Computed values

orthorhombic Al₃Ni₂La (space group Cmcm, No. 63), element: Ni by r²SCAN, harmonic => root-mean-square displacement of Ni along one axis at 298 K by r2SCAN 0.072 Å
CsCl-type AgSc by r²SCAN => phonon-limited resistivity at 300 K along the best direction in r2SCAN, with any correction for spin-orbit coupling 20.42 μΩ cm
Fe6AlB2 (space group Immm), (100) surface by r²SCAN => work function 3.90 eV
tetragonal Ti₂Sc₂N₃ (space group I4/mmm, No. 139) by r²SCAN => net moment 0.00 μB per atom
orthorhombic LaGeH(001) slab (space group Cmcm, No. 63) by r²SCAN => surface energy 0.94 J/m²
tetragonal AlInNa₂Te₄(102) slab (space group I4̄, No. 82) by r²SCAN => surface energy 0.33 J/m²
BeSiAsP (space group Cc) by HSE => calculated band gap 1.69 eV
trigonal Mn₂BaAs₂(101̄3) slab (space group P3̄m1, No. 164) by r²SCAN => surface energy 0.92 J/m²